First-principles data

CaFe2O4-type BaLa2O4, hole-type charge carriers; HSE06+SOC; maximum power factor divided by relaxation time at 300 K: 8.0 ×10¹⁰ W/(m K² s); maximum power factor divided by relaxation time at 600 K: 13 ×10¹⁰ W/(m K² s); maximum power factor divided by relaxation time at 900 K: 14 ×10¹⁰ W/(m K² s)
La2YScO6 (P21/c), electron carriers; r2SCAN+SOC; maximum power factor divided by relaxation time at 900 K: 17 ×10¹⁰ W/(m K² s)
AgPSe3 (C2/m), holes; HSE06+SOC; maximum power factor divided by relaxation time at 300 K: 24 ×10¹⁰ W/(m K² s); maximum power factor divided by relaxation time at 600 K: 46 ×10¹⁰ W/(m K² s); maximum power factor divided by relaxation time at 900 K: 65 ×10¹⁰ W/(m K² s)
Ca5(AsO4)3F (calcium arsenate fluoride) (P-1), hole-type charge carriers; HSE06+SOC (remark: The holes are so heavy that they may hop rather than move in bands, which the calculation assumes); maximum power factor divided by relaxation time at 300 K: 4.1 ×10¹⁰ W/(m K² s); maximum power factor divided by relaxation time at 600 K: 5.4 ×10¹⁰ W/(m K² s); maximum power factor divided by relaxation time at 900 K: 5.4 ×10¹⁰ W/(m K² s)
BaSn2S5 (Pccn), electron carriers; r2SCAN+SOC; maximum power factor divided by relaxation time at 300 K: 5.9 ×10¹⁰ W/(m K² s)
Ruddlesden-Popper Ca4Ti3O10, hole-type charge carriers; r2SCAN+SOC (remark: The holes are so heavy that they may hop rather than move in bands, which the calculation assumes); maximum power factor divided by relaxation time at 300 K: 15 ×10¹⁰ W/(m K² s); maximum power factor divided by relaxation time at 600 K: 20 ×10¹⁰ W/(m K² s); maximum power factor divided by relaxation time at 900 K: 22 ×10¹⁰ W/(m K² s)
Ba2Si (dibarium silicide) (Pnma), hole-type charge carriers; r2SCAN+SOC (remark: The undoped crystal's own electrons and holes change the coefficient by 10 μV/K or more up to 10¹⁸ per cm³ at 300 K, up to 10¹⁹ at 600 K and up to 10²⁰ at 900 K, and the second set's often at heavier doping and lower temperature too. Those values, of which some even have their sign reversed, hang on the gap, and on giving electrons and holes the same relaxation time. r2SCAN usually makes a gap too narrow. HSE06 gives these bands a gap of 0.32 eV); maximum power factor divided by relaxation time at 300 K: 9.6 ×10¹⁰ W/(m K² s); maximum power factor divided by relaxation time at 600 K: 23 ×10¹⁰ W/(m K² s); maximum power factor divided by relaxation time at 900 K: 34 ×10¹⁰ W/(m K² s)
Na14Cd2O9 (P-3), holes; HSE06+SOC (remark: The holes are so heavy that they may hop rather than move in bands, which the calculation assumes); maximum power factor divided by relaxation time at 300 K: 6.9 ×10¹⁰ W/(m K² s); maximum power factor divided by relaxation time at 600 K: 8.4 ×10¹⁰ W/(m K² s); maximum power factor divided by relaxation time at 900 K: 8.7 ×10¹⁰ W/(m K² s)
Ba9Ge4O (I4/m), hole-type charge carriers; r2SCAN+SOC (remark: The undoped crystal's own electrons and holes change the coefficient by 10 μV/K or more up to 10¹⁸ per cm³ at 300 K, up to 10²⁰ at 600 K and up to 10²⁰ at 900 K, and the second set's often at heavier doping and lower temperature too. Those values, of which some even have their sign reversed, hang on the gap, and on giving electrons and holes the same relaxation time. r2SCAN usually makes a gap too narrow. HSE06 gives these bands a gap of 0.39 eV); maximum power factor divided by relaxation time at 300 K: 14 ×10¹⁰ W/(m K² s); maximum power factor divided by relaxation time at 600 K: 23 ×10¹⁰ W/(m K² s); maximum power factor divided by relaxation time at 900 K: 27 ×10¹⁰ W/(m K² s)
Ba3P4O13 (barium tetrapolyphosphate) (P-1), hole-type charge carriers; r2SCAN+SOC (remark: The holes are so heavy that they may hop rather than move in bands, which the calculation assumes); maximum power factor divided by relaxation time at 300 K: 2.8 ×10¹⁰ W/(m K² s); maximum power factor divided by relaxation time at 600 K: 2.9 ×10¹⁰ W/(m K² s); maximum power factor divided by relaxation time at 900 K: 3.2 ×10¹⁰ W/(m K² s)
SrMo2O4(AsO4)2 (P21/c), hole-type charge carriers; r2SCAN+SOC (remark: The holes are so heavy that they may hop rather than move in bands, which the calculation assumes); maximum power factor divided by relaxation time at 900 K: 8.6 ×10¹⁰ W/(m K² s)
Ge4As2Te7 (R-3m), hole-type charge carriers; r2SCAN+SOC (remark: The undoped crystal's own electrons and holes change the coefficient by 10 μV/K or more up to 10¹⁸ per cm³ at 300 K, up to 10¹⁹ at 600 K and up to 10²⁰ at 900 K, and the second set's often at heavier doping and lower temperature too. Those values hang on the gap, and on giving electrons and holes the same relaxation time. r2SCAN can close a real gap); max. power factor/τ (Seebeck magnitude ≥ 100 μV/K, T = 300 K): 22 ×10¹⁰ W/(m K² s)
ZnH4C4O4 (C2/c), holes; r2SCAN+SOC (remark: The holes are so heavy that they may hop rather than move in bands, which the calculation assumes); maximum power factor divided by relaxation time at 900 K: 14 ×10¹⁰ W/(m K² s)
BaLaCuSeS2 (Cmcm), hole-type charge carriers; HSE06+SOC; max. power factor/τ (Seebeck magnitude ≥ 100 μV/K, T = 300 K): 7.3 ×10¹⁰ W/(m K² s)
Y2Mo3O12 (yttrium molybdate) (Pba2), electron carriers; r2SCAN+SOC; maximum power factor divided by relaxation time at 900 K: 7.3 ×10¹⁰ W/(m K² s)
Sn2SiS4 (P21/c), hole-type charge carriers; r2SCAN+SOC; maximum power factor divided by relaxation time at 600 K: 23 ×10¹⁰ W/(m K² s)
6R-CaGe2 (R-3m), holes; r2SCAN+SOC (remark: The undoped crystal's own electrons and holes change the coefficient by 10 μV/K or more up to 10²⁰ per cm³ at 300 K, up to 10²⁰ at 600 K and up to 10²⁰ at 900 K, and the second set's often at heavier doping and lower temperature too. Those values, of which some even have their sign reversed, hang on the overlap, and on giving electrons and holes the same relaxation time. r2SCAN can close a real gap. HSE06 gives these bands no gap); maximum power factor divided by relaxation time at 600 K: 2.4 ×10¹⁰ W/(m K² s)
ordered ZnSe0.8S0.2 (P3m1), hole-type charge carriers; HSE06+SOC; max. power factor/τ (Seebeck magnitude ≥ 100 μV/K, T = 300 K): 2.0 ×10¹⁰ W/(m K² s); max. power factor/τ (Seebeck magnitude ≥ 100 μV/K, T = 600 K): 11 ×10¹⁰ W/(m K² s)
RbSb2(PO4)(SO4)2 (P-1), hole-type charge carriers; r2SCAN+SOC; maximum power factor divided by relaxation time at 600 K: 11 ×10¹⁰ W/(m K² s); maximum power factor divided by relaxation time at 900 K: 12 ×10¹⁰ W/(m K² s)
NaNbSe2 (P63/mmc), hole-type charge carriers; HSE06+SOC; maximum power factor divided by relaxation time at 600 K: 25 ×10¹⁰ W/(m K² s); maximum power factor divided by relaxation time at 900 K: 43 ×10¹⁰ W/(m K² s)
Ca5Ge2N6 (C2/c), electrons; r2SCAN+SOC; maximum power factor divided by relaxation time at 600 K: 8.8 ×10¹⁰ W/(m K² s); maximum power factor divided by relaxation time at 900 K: 18 ×10¹⁰ W/(m K² s)
Sr2SnO4 (P42/ncm), holes; r2SCAN+SOC (remark: The holes are so heavy that they may hop rather than move in bands, which the calculation assumes); maximum power factor divided by relaxation time at 900 K: 15 ×10¹⁰ W/(m K² s)
2H-CuScO2 (P63/mmc), electrons; r2SCAN+SOC; max. power factor/τ (Seebeck magnitude ≥ 100 μV/K, T = 300 K): 15 ×10¹⁰ W/(m K² s)
ordered Cd0.8Zn0.2S (R3m), hole-type charge carriers; r2SCAN+SOC; max. power factor/τ (Seebeck magnitude ≥ 100 μV/K, T = 300 K): 8.5 ×10¹⁰ W/(m K² s)
WMo3Se4S4 (P3m1), hole-type charge carriers; r2SCAN+SOC (remark: The undoped crystal's own electrons and holes change the coefficient by 10 μV/K or more up to 10¹⁸ per cm³ at 600 K and up to 10¹⁹ at 900 K, and the second set's often at heavier doping and lower temperature too. Those values hang on the gap, and on giving electrons and holes the same relaxation time. r2SCAN usually makes a gap too narrow. HSE06 gives these bands a gap of 0.90 eV); max. power factor/τ (Seebeck magnitude ≥ 100 μV/K, T = 300 K): 4.6 ×10¹⁰ W/(m K² s)
Mg4V2O9 (P-3c1), electrons; r2SCAN+SOC (remark: The electrons are so heavy that they may hop rather than move in bands, which the calculation assumes); maximum power factor divided by relaxation time at 300 K: 17 ×10¹⁰ W/(m K² s); maximum power factor divided by relaxation time at 600 K: 20 ×10¹⁰ W/(m K² s); maximum power factor divided by relaxation time at 900 K: 19 ×10¹⁰ W/(m K² s)
ordered MoSe0.5S1.5 (P3m1), electron carriers; HSE06+SOC; max. power factor/τ (Seebeck magnitude ≥ 100 μV/K, T = 300 K): 8.7 ×10¹⁰ W/(m K² s); max. power factor/τ (Seebeck magnitude ≥ 100 μV/K, T = 600 K): 24 ×10¹⁰ W/(m K² s)
WMo2Se4S2 (P3m1), hole-type charge carriers; r2SCAN+SOC (remark: The undoped crystal's own electrons and holes change the coefficient by 10 μV/K or more up to 10¹⁹ per cm³ at 900 K, and the second set's often at heavier doping and lower temperature too. Those values hang on the gap, and on giving electrons and holes the same relaxation time. r2SCAN usually makes a gap too narrow. HSE06 gives these bands a gap of 1.13 eV); maximum power factor divided by relaxation time at 300 K: 6.7 ×10¹⁰ W/(m K² s); maximum power factor divided by relaxation time at 600 K: 19 ×10¹⁰ W/(m K² s); maximum power factor divided by relaxation time at 900 K: 34 ×10¹⁰ W/(m K² s)
orthorhombic dicalcium germanide, electron carriers; HSE06+SOC; max. power factor/τ (Seebeck magnitude ≥ 100 μV/K, T = 600 K): 29 ×10¹⁰ W/(m K² s)
LaHBr2 (P63/mmc), hole-type charge carriers; HSE06+SOC; maximum power factor divided by relaxation time at 300 K: 8.1 ×10¹⁰ W/(m K² s); maximum power factor divided by relaxation time at 600 K: 21 ×10¹⁰ W/(m K² s); maximum power factor divided by relaxation time at 900 K: 28 ×10¹⁰ W/(m K² s)
SnGe4Te4Se (R3m), electron carriers; r2SCAN+SOC (remark: The undoped crystal's own electrons and holes change the coefficient by 10 μV/K or more up to 10¹⁸ per cm³ at 600 K and up to 10¹⁹ at 900 K, and the second set's often at heavier doping and lower temperature too. Those values hang on the gap, and on giving electrons and holes the same relaxation time. r2SCAN usually makes a gap too narrow. HSE06 gives these bands a gap of 0.61 eV); maximum power factor divided by relaxation time at 300 K: 32 ×10¹⁰ W/(m K² s); maximum power factor divided by relaxation time at 600 K: 100 ×10¹⁰ W/(m K² s); maximum power factor divided by relaxation time at 900 K: 180 ×10¹⁰ W/(m K² s)
Ba2TiSnO6 (Fm-3m), electrons; HSE06+SOC; maximum power factor divided by relaxation time at 300 K: 19 ×10¹⁰ W/(m K² s); maximum power factor divided by relaxation time at 600 K: 45 ×10¹⁰ W/(m K² s); maximum power factor divided by relaxation time at 900 K: 61 ×10¹⁰ W/(m K² s)